Simulation summary

compound, system, functional, remark, result
methylated amorphous SiO2 with 2.8 Si-CH3/nm² and 1.4 OH/nm² (model of SiOCH), "reaction O-[C3H9Si]* + Ru(EtCp)2 → O-Ru(EtCp)* + [C3H9Si]EtCp (Ru(EtCp)2 = bis(ethylcyclopentadienyl)ruthenium) at a full inhibitor layer of (dimethylamino)trimethylsilane (bound by SiMe3(NMe2) + H* → SiC3H9* + C2H7N; 0.7 per nm²), 1.45 nm² cell, gas at 10 Pa", transition-state theory on r2SCAN+rVV10, "not checked against measurements; a higher saddle may lie on the way; from a constrained structure, not a true saddle; one patch of a glass that a learned potential made; the slab may have a lower form; with estimated vibrations", log10 of the prefactor of the reaction from the adsorbed state in s⁻¹ (250 °C) 13.2; log10 of the rate constant of the reaction from the adsorbed state in s⁻¹ (250 °C) -22.7
bare W(110), "reaction HfCl4 → HfCl3* + Cl* at a full inhibitor layer of diethyl disulfide (bound by Et2S2 → 2 C2H5S*; 2.7 per nm²), 1.48 nm² cell, gas at 10 Pa", transition-state theory on r2SCAN+rVV10, "not checked against measurements; from a constrained structure, not a true saddle; the inhibitors move aside, over an unknown barrier; the top may be a constrained point on the way into the layer; with estimated vibrations", log10 of the prefactor of the reaction from the adsorbed state in s⁻¹ (250 °C) 12.1; log10 of the rate constant of the reaction from the adsorbed state in s⁻¹ (250 °C) 8.6
bare ruthenium(10-10), "reaction BuSH → C4H9S* + H* (by C-H scission; BuSH = butanethiol), 0.92 nm² cell, gas at 10 Pa", transition-state theory on r2SCAN+rVV10, this method missed its lab check on sticking probabilities; its electronic state is in doubt; r2SCAN+rVV10's magnetism here may be an artefact; with estimated vibrations, log10 of the prefactor of the reaction from the adsorbed state in s⁻¹ (250 °C) 12.8; log10 of the rate constant of the reaction from the adsorbed state in s⁻¹ (250 °C) 7.4
bare Mo(110), "reaction Mo(NtBu)2(NMe2)2 → Mo(NtBu)2(NMe2)* + NMe2* (Mo(NtBu)2(NMe2)2 = bis(tert-butylimido)bis(dimethylamido)molybdenum) at a full inhibitor layer of (dimethylamino)trimethylsilane (bound by SiMe3(NMe2) → SiC5H14N* + ½ H2; 2.0 per nm²), 1.54 nm² cell, gas at 10 Pa", transition-state theory on r2SCAN+rVV10, "not checked against measurements; the inhibitors move aside, over an unknown barrier; with estimated vibrations", log10 of the prefactor of the reaction from the adsorbed state in s⁻¹ (250 °C) 8.5; log10 of the rate constant of the reaction from the adsorbed state in s⁻¹ (250 °C) -11.9
a-HfO2 (6.7 OH/nm²), "reaction O-[C6H15Si]* + HfCp(NMe2)3 → O-Hf(C5H5)(NMe2)2* + [C6H15Si]NMe2 (HfCp(NMe2)3 = (cyclopentadienyl)tris(dimethylamido)hafnium) at a full inhibitor layer of butyl(dimethylamino)dimethylsilane (bound by SiMe2(nBu)(NMe2) + H* → SiC6H15* + C2H7N; 2.5 per nm²), less one molecule per cell,, 1.19 nm² cell, gas at 10 Pa", transition-state theory on r2SCAN+rVV10, "not checked against measurements; from a constrained structure, not a true saddle; one patch of a glass that a learned potential made; with estimated vibrations", log10 of the prefactor of the reaction from the adsorbed state in s⁻¹ (250 °C) 9.4; log10 of the rate constant of the reaction from the adsorbed state in s⁻¹ (250 °C) -25.5
"Si(100)-2×1:H, with a single H on every dimer atom", "reaction Si-H* + aniline → Si-NHPh* + H2, 1.18 nm² cell, gas at 10 Pa", transition-state theory on r2SCAN+rVV10, this method missed its lab check on sticking probabilities; a lower path may exist; with estimated vibrations, log10 of the prefactor of the reaction from the adsorbed state in s⁻¹ (250 °C) 11.2; log10 of the rate constant of the reaction from the adsorbed state in s⁻¹ (250 °C) -5.1
a-Si2N2O with mixed termination (1.7 NH2 + 3.4 OH + 3.4 NH per nm²), "reaction O-[C3H9Si]* + MoO2Cl2 → O-MoOCl2(O[C3H9Si])* at a full inhibitor layer of (dimethylamino)trimethylsilane (bound by SiMe3(NMe2) + H* → SiC3H9* + C2H7N; 2.5 per nm²), less one molecule per cell,, 1.18 nm² cell, gas at 10 Pa", transition-state theory on r2SCAN+rVV10, not checked against measurements; an unconfirmed saddle; its edge-sharing tetrahedra may be unusually reactive; one patch of a glass that a learned potential made; the slab has a lower form; with estimated vibrations, log10 of the prefactor of the reaction from the adsorbed state in s⁻¹ (400 °C) 13.2; log10 of the rate constant of the reaction from the adsorbed state in s⁻¹ (400 °C) -3.7
a-TiO2 (4.1 OH/nm²), "reaction [C2H3O2]* + TiCl4 → Cl* + [C2H3O2]TiCl3* at a full inhibitor layer of acetic acid (bound by AcOH + OH* → C2H3O2* + H2O; 4.1 per nm²), less one molecule per cell,, 1.46 nm² cell, gas at 10 Pa", transition-state theory on r2SCAN+rVV10, not checked against measurements; one patch of a glass that a learned potential made; with estimated vibrations, log10 of the prefactor of the reaction from the adsorbed state in s⁻¹ (250 °C) 13.1; log10 of the rate constant of the reaction from the adsorbed state in s⁻¹ (250 °C) 2.1
amorphous Si3N4 with 4.3 NH2 and 4.3 NH per nm², "reaction N-[C4H8O]* + HfI4 → N-HfI3* + [C4H8O]I* at a full inhibitor layer of butanal (bound by butanal → C4H8O*; 0.9 per nm²), 1.16 nm² cell, gas at 10 Pa", transition-state theory on r2SCAN+rVV10, not checked against measurements; an unconfirmed saddle; its edge-sharing tetrahedra may be unusually reactive; one patch of a glass that a learned potential made; the slab has a lower form; with estimated vibrations, log10 of the prefactor of the reaction from the adsorbed state in s⁻¹ (250 °C) 13.1; log10 of the rate constant of the reaction from the adsorbed state in s⁻¹ (250 °C) 2.0
"TiN(111), with a full layer of O in the places of the next N, and H on one O in three", "reaction O-[C5H13O2Si]* + Ru(EtCp)2 → O-Ru(EtCp)* + [C5H13O2Si]EtCp (Ru(EtCp)2 = bis(ethylcyclopentadienyl)ruthenium) at a full inhibitor layer of trimethoxy(propyl)silane (bound by Si(nPr)(OMe)3 + H* → SiC5H13O2* + CH4O; 1.8 per nm²), less one molecule per cell,, 1.62 nm² cell, gas at 10 Pa", transition-state theory on r2SCAN+rVV10, "not checked against measurements; from a constrained structure, not a true saddle; other bonds change too; with estimated vibrations", log10 of the prefactor of the reaction from the adsorbed state in s⁻¹ (250 °C) 13.5
bare copper(111), "reaction Ru(EtCp)2 → Ru(EtCp)* + EtCp* (Ru(EtCp)2 = bis(ethylcyclopentadienyl)ruthenium) at a full inhibitor layer of butanethiol (bound by BuSH → C4H9S* + ½ H2; 6.1 per nm²), 1.48 nm² cell, gas at 10 Pa", transition-state theory on r2SCAN+rVV10, "not checked against measurements; a surface atom is drawn up, over an unknown barrier; from a constrained structure, not a true saddle; its electronic state is in doubt; with estimated vibrations", log10 of the prefactor of the reaction from the adsorbed state in s⁻¹ (250 °C) 13.9; log10 of the rate constant of the reaction from the adsorbed state in s⁻¹ (250 °C) -32.7
"amorphous MoO3 surface bearing 4.1 OH groups per square nanometer, a model of the native oxide on Mo metal", "reaction O-H* + HfCp2Cl2 → O-Hf(C5H5)Cl2* + CpH (HfCp2Cl2 = dichlorobis(cyclopentadienyl)hafnium), 1.46 nm² cell, gas at 10 Pa", transition-state theory on r2SCAN+rVV10, "this method missed its lab check on sticking probabilities; an upper limit; from a constrained structure, not a true saddle; one patch of a glass that a learned potential made; with estimated vibrations", log10 of the prefactor of the reaction from the adsorbed state in s⁻¹ (250 °C) 13.0; log10 of the rate constant of the reaction from the adsorbed state in s⁻¹ (250 °C) 2.2
hydroxylated m-ZrO2(-111) with 4.5 × 10¹⁴ bridging OH/cm², "reaction O-H* + Mo(C6H6)2 → O-Mo(C6H6)(C6H6·H)*, 1.33 nm² cell, gas at 10 Pa", transition-state theory on r2SCAN+rVV10, "this method missed its lab check on sticking probabilities; a lower path may exist; from a constrained structure, not a true saddle; with estimated vibrations", log10 of the prefactor of the reaction from the adsorbed state in s⁻¹ (250 °C) 12.2; log10 of the rate constant of the reaction from the adsorbed state in s⁻¹ (250 °C) -15.4